First-principles data

DD-r²SCAN predicts that a pair made of a boron substitutional on aluminum and a calcium substitutional on aluminum in w-AlN (lowest formation energy configuration for each q) (remark: not checked against measurements) has a relaxation volume in charge state 0 of 8.4 Å3, a slope of the defect formation energy versus biaxial strain in the (001) plane (tensile positive) for charge state 0 of -246 meV/%, a strain derivative of the defect formation energy for uniaxial stress along [100] (tensile strain positive), charge state 0, minimum over defect orientations of -132 meV/% and a rate of change of the formation energy with uniaxial-stress tensile strain along [100], q = 0, highest value over orientations of 1 meV/%.

DFT-r2SCAN predicts that an antimony substitutional on boron in cubic AsB (F-43m, cubic) (lowest formation energy configuration for each q) (remark: not checked against measurements) has a relaxation volume in charge state 0 of 25.5 Å3, a slope of the defect formation energy versus biaxial strain in the (001) plane (tensile positive) for charge state 0 of -344 meV/%, a strain derivative of the defect formation energy for uniaxial stress along [110] (tensile strain positive), charge state 0, minimum over defect orientations of -198 meV/% and a rate of change of the formation energy with uniaxial-stress tensile strain along [110], q = 0, highest value over orientations of -141 meV/%.

DD-r²SCAN predicts that a pair made of a zinc substitutional and interstitial hydrogen in diamond cubic Si (lowest formation energy configuration for each q) has a trace of the relaxation volume tensor for q = -1, EF at the VBM of 9.2 Å3, a relaxation volume of the defect with charge -1, electron chemical potential at the CBM of 12.0 Å3, a biaxial strain coefficient of the defect formation energy ((001) plane, tensile positive), lowest value over all orientations, charge state -1, Fermi energy at the valence-band edge of -78 meV/%, a (dE_f/dε_∥)_max over orientations, (001) biaxial strain, tension positive, q = -1, EF = E_VBM of -62 meV/%, a strain derivative of the defect formation energy for uniaxial stress along [110] (tensile strain positive), charge state -1, EF at the VBM, minimum over defect orientations of -44 meV/% and a maximum strain derivative of the defect formation energy over orientations, uniaxial tension along [110], charge state -1, Fermi level at the VBM of -24 meV/%.

DD-r²SCAN gives a pair made of a hafnium substitutional on yttrium and a silicon substitutional on yttrium in bixbyite O3Y2 (lowest formation energy configuration for each q) (remark: the pair may not be bound; not checked against measurements) a trace of the relaxation volume tensor for q = +2, EF at the VBM of -19.8 Å3, a relaxation volume of the defect with charge +2, electron chemical potential at the CBM of -10.5 Å3, a biaxial strain coefficient of the defect formation energy ((001) plane, tensile positive), lowest value over all orientations, charge state +2, Fermi energy at the valence-band edge of 145 meV/%, a (dE_f/dε_∥)_max over orientations, (001) biaxial strain, tension positive, q = +2, EF = E_VBM of 218 meV/%, a strain derivative of the defect formation energy for uniaxial stress along [110] (tensile strain positive), charge state +2, EF at the VBM, minimum over defect orientations of 27 meV/% and a maximum strain derivative of the defect formation energy over orientations, uniaxial tension along [110], charge state +2, Fermi level at the VBM of 106 meV/%.

DFT-HSE06 gives a pair made of an aluminum substitutional on tin and a zinc substitutional on tin in cassiterite (O2Sn) (lowest formation energy configuration for each q) (remark: not checked against measurements) a trace of the relaxation volume tensor for q = -2, EF at the VBM of -4.5 Å3 and a relaxation volume of the defect with charge -2, electron chemical potential at the CBM of -22.1 Å3.

DFT-r2SCAN predicts that interstitial boron in GaSb-I (lowest-energy structure on the migration pathway) (remark: a rival form or path lies close; not checked against measurements) has a trace of the relaxation volume tensor for q = +1, EF at the VBM of 14.2 Å3 and a relaxation volume of the defect with charge +1, electron chemical potential at the CBM of 36.8 Å3.

DFT-PBEsol predicts that interstitial indium in α-quartz GeO2 (lowest-energy structure on the migration pathway) (remark: a rival form or path lies close; not checked against measurements) has a trace of the relaxation volume tensor for q = +3, EF at the VBM of 7.5 Å3 and a relaxation volume of the defect with charge +3, electron chemical potential at the CBM of 22.5 Å3.

DD-r²SCAN gives a pair made of a lanthanum substitutional on aluminum and interstitial copper in corundum (Al2O3) (lowest formation energy configuration for each q) (remark: not checked against measurements) a trace of the relaxation volume tensor for q = +1, EF at the VBM of 28.0 Å3, a relaxation volume of the defect with charge +1, electron chemical potential at the CBM of 36.1 Å3, a biaxial strain coefficient of the formation energy ((001) plane, tensile strain positive) in charge state +1, Fermi energy at the valence-band maximum of -752 meV/% and a formation energy change per unit tensile strain under [100] uniaxial stress, q = +1, EF at the valence band maximum of -265 meV/%.

DFT-r2SCAN gives a pair made of a niobium substitutional on hafnium and a strontium substitutional on hafnium in baddeleyite-type HfO2 (lowest formation energy configuration for each q) (remark: not checked against measurements) a trace of the relaxation volume tensor for q = -2, EF at the VBM of 13.1 Å3 and a relaxation volume of the defect with charge -2, electron chemical potential at the CBM of 11.4 Å3.

DFT-r2SCAN gives a pair made of a carbon substitutional on oxygen and a sulfur substitutional on oxygen in α-quartz O2Si (lowest formation energy configuration for each q) (remark: not checked against measurements) a trace of the relaxation volume tensor for q = +1, EF at the VBM of 7.1 Å3 and a relaxation volume of the defect with charge +1, electron chemical potential at the CBM of 22.1 Å3.

DFT-PBEsol predicts that interstitial argon in c-BN (lowest-energy structure on the migration pathway) (remark: a rival form or path lies close; not checked against measurements) has a relaxation volume in charge state 0 of 18.8 Å3.

DFT-HSE06 predicts that a pair made of an antimony substitutional on silicon and a silicon vacancy defect in 3C-CSi (lowest-energy structure on the migration pathway) (remark: not checked against measurements) has a trace of the relaxation volume tensor for q = +1, EF at the VBM of -2.0 Å3 and a relaxation volume of the defect with charge +1, electron chemical potential at the CBM of -2.4 Å3.

DFT-r2SCAN gives a pair made of a cadmium substitutional on gallium and a zinc substitutional on gallium in zinc-blende GaP (F-43m, cubic) (lowest formation energy configuration for each q) (remark: not checked against measurements) a trace of the relaxation volume tensor for q = -1, EF at the VBM of 7.7 Å3, a relaxation volume of the defect with charge -1, electron chemical potential at the CBM of 10.7 Å3, a biaxial strain coefficient of the defect formation energy ((001) plane, tensile positive), lowest value over all orientations, charge state -1, Fermi energy at the valence-band edge of -64 meV/%, a (dE_f/dε_∥)_max over orientations, (001) biaxial strain, tension positive, q = -1, EF = E_VBM of -17 meV/%, a strain derivative of the defect formation energy for uniaxial stress along [110] (tensile strain positive), charge state -1, EF at the VBM, minimum over defect orientations of -44 meV/% and a maximum strain derivative of the defect formation energy over orientations, uniaxial tension along [110], charge state -1, Fermi level at the VBM of 27 meV/%.

DFT-r2SCAN gives Mg on C's site next to Si on C's site in C (Fd-3m) (in its lowest form at each charge) a trace of the relaxation volume tensor for q = +1, EF at the VBM of 16.0 Å3, a relaxation volume of the defect with charge +1, electron chemical potential at the CBM of 16.8 Å3, a biaxial strain coefficient of the defect formation energy ((001) plane, tensile positive), lowest value over all orientations, charge state +1, Fermi energy at the valence-band edge of -854 meV/%, a (dE_f/dε_∥)_max over orientations, (001) biaxial strain, tension positive, q = +1, EF = E_VBM of -777 meV/%, a strain derivative of the defect formation energy for uniaxial stress along [110] (tensile strain positive), charge state +1, EF at the VBM, minimum over defect orientations of -577 meV/% and a maximum strain derivative of the defect formation energy over orientations, uniaxial tension along [110], charge state +1, Fermi level at the VBM of -229 meV/%.

DD-r²SCAN predicts that a pair made of a tantalum substitutional on hafnium and a hafnium vacancy defect in ordered Hf0.5Zr0.5O2 (Pc, monoclinic) (alloy with ordered site occupancies, energetically preferred defect structure taken separately for each charge) (remark: not checked against measurements) has a trace of the relaxation volume tensor for q = -3, EF at the VBM of 4.6 Å3, a relaxation volume of the defect with charge -3, electron chemical potential at the CBM of -1.9 Å3, a biaxial strain coefficient of the formation energy ((001) plane, tensile strain positive) in charge state -3, Fermi energy at the valence-band maximum of -56 meV/% and a formation energy change per unit tensile strain under [100] uniaxial stress, q = -3, EF at the valence band maximum of 37 meV/%.

DFT-r2SCAN gives interstitial chlorine in intermetallic NbAl3 (I4/mmm, tetragonal) (another low-energy configuration, Cl with 5 Al and 1 Nb neighbors and 1.43 Å from the closest Al site of the perfect crystal, host Al pushed off-site) (remark: rough, from a coarse k-mesh) a relaxation volume of 25.2 Å3.